Calculated properties

With PBEsol, we obtain for ThRhAs in P-42m a formation energy of -0.64 eV per atom.
With r²SCAN+SOC, we obtain for Sc2Pd2Pb in No. 127 ((110) biaxial strain, ε = +1.5%) a density of states within about 0.2 eV of the Fermi energy of 0.526 states/eV per atom.